Computed values

clean Si-Co-Si trilayer-terminated CoSi2(111), intact adsorbed TaF5, surface concentration Γ = 0.91 nm⁻² by r2SCAN on r2SCAN+rVV10 geometries (remark: partly dissociated, with a bond stretched by over 18%) => work function with the adsorbate present 5.47 eV
gas-phase abstraction Co(EtCp)2 + OH → Co(cyclo[C(CH2CH2)CHCHCHCH])(EtCp) + H2O by transition-state theory with Eckart tunneling on PBE0-D3(BJ)//ωB97X-D3(BJ) (remark: not checked against measurements) => log₁₀ of the rate coefficient in cm³ molecule⁻¹ s⁻¹ at 100 °C in the high-pressure limit -10.7, log₁₀ of the rate coefficient in cm³ molecule⁻¹ s⁻¹ at 200 °C in the high-pressure limit -11.1, log₁₀ of the rate coefficient in cm³ molecule⁻¹ s⁻¹ at 300 °C in the high-pressure limit -11.4, log₁₀ of the rate coefficient in cm³ molecule⁻¹ s⁻¹ at 400 °C in the high-pressure limit -11.6
clean (110) facet of GaAs, etch step *AsH2 + *AsH → *As + AsH3(g) (AsH3 forming from AsH2 and a neighbouring AsH; once the site has reacted with 3 HCl), 1.35 nm² surface cell by r2SCAN+rVV10 (remark: not checked against measurements; the initial surface may have a lower form; the product's form varies between like surfaces) => energy barrier for the back reaction from the adsorbed product complex 0.53 eV
the aqueous conversion of [Cd(C2H4NO2)(OH)(H2O)3] (octahedral, singlet, ligand bound by 1 amine N and 1 carboxyl O) to [Cd(C2H4NO2)(OH)(H2O)2] (trigonal bipyramidal, singlet, ligand bound by 1 amine N and 1 carboxyl O), balanced by liquid water; ligand, in any protonation state: glycinate by ωB97M-V/SMD//B3LYP-D4 with 12 explicit outer waters and a learned potential's vibrations (remark: not checked against measurements; unsure by about 10 kJ/mol) => standard Gibbs free energy change at 25 °C 27.0 kJ mol⁻¹
reaction Mo(CH2CHCH2)Cp(CO)2* → Mo(CH2CHCH2)(CO)2* + (Cp)* on Mo(321) by harmonic transition-state theory on optB88-vdW//rev-vdW-DF2 (remark: the same calculation in rev-vdW-DF2 missed its lab check on barriers) => 300 °C reverse rate constant per site at unit coverages, log10(k/s⁻¹) -5.0
amorphous indium zinc oxide with an atomic In:Zn ratio of 5:1, O atom (bonded to 4 In; 3.03 Å from the defect) at an O vacancy holding one H (charge +1; as H on metal; the missing O was bonded to 3 In; nearest metals In at 2.0 Å, In at 2.3 Å, In at 2.3 Å, Zn at 3.0 Å and In at 3.4 Å) by r2SCAN (remark: not checked against measurements; a learned potential made the glass; without the cell's charged background, about 0.2 eV higher per unit of positive charge; with the core hole its sign may differ) => ΔEB(O 1s, initial state) with respect to the pristine-film O average 0.67 eV, O 1s BE shift (initial state only, same atom, defective minus pristine) 0.20 eV
aluminum nitride, H_i-Li_Al complex, charge 0, spin 1/2, about Cs symmetry, nucleus: Li with 1 H at 1.83 Å, 4 N at 1.88 to 2.26 Å and 3 Al at 2.50 to 2.62 Å, part of the defect, 2.1 Å from the atom with the most spin by HSE06 => smallest-magnitude principal value of the ⁷Li hyperfine tensor -2.53 MHz, intermediate-magnitude principal component of the ⁷Li HFC tensor -2.99 MHz, largest-magnitude principal component of the ⁷Li HFC tensor 9.68 MHz
amorphous gallium zinc oxide with an atomic Ga:Zn ratio of 1:2, O atom (bonded to 1 Ga and 3 Zn; 2.36 Å from the defect) at an O vacancy holding one H (charge -1; as H on metal; the missing O was bonded to 1 Ga and 2 Zn; nearest metals Zn at 1.5 Å, Ga at 1.6 Å, Zn at 1.9 Å, Ga at 3.2 Å and Zn at 3.2 Å) by LAK on r2SCAN geometries (remark: such values missed their lab check; a learned potential made the glass; metals trap two of the electrons, and in HSE06 such forms are almost never as stable as charge +1) => ¹⁷O NMR quadrupolar coupling parameter C_Q -3.30 MHz
a Ge dangling bond (backed by two Si and one Ge) with added Cl near the interface of SiO2 on relaxed Si0.25Ge0.75(001), 1.4 Å into the Si0.25Ge0.75 from interface 1 by r2SCAN (remark: one site in one model; the site was built around H, so may be tight; a lower structure may be missing; not checked against measurements) => passivation reaction energy relative to Cl2 molecules, with the Fermi level at Si0.25Ge0.75 midgap (negative if exothermic) -1.77 eV, passivation ΔE (exothermic negative) for reaction with HCl giving off 1/2 H2, Fermi level at gap center of Si0.25Ge0.75 -0.80 eV
pristine TiN(100), band of the rock of CH3 bonded to Si (mixed with the antisymmetric Si-C stretch of CH3 bonded to Si; the 2nd highest in wavenumber of 3 such; one mode per cell) at the reacting site after the step SiMe3Cl → SiMe3* + Cl*, cell area 1.2 nm² by PBEsol (remark: not checked against measurements; the product may have lower forms) => IR intensity per cell from the dynamic dipole normal to the surface 0.0 km/mol
silicon, C_i-Sn_Si complex, overall spin moment 0 μB when the defect charge is 0, 1 μB when it is -1 by HISS (remark: such values missed their lab check) => E_opt (vertical), electron photoionization to the conduction band from charge -1 0.24 eV, vertical emission energy for radiative hole capture at charge state -1 1.18 eV, vertical photoionization energy for hole emission from charge state 0 1.39 eV
cubic boron arsenide, H_i, total magnetic moment 1 μB for q = 0 and 0 μB for q = -1, metastable configuration at q = -1 by HSE06 => mass-weighted displacement ΔQ between charge states 0 and -1 1.86 amu^½ Å, maximum atomic displacement between charge states 0 and -1 0.21 Å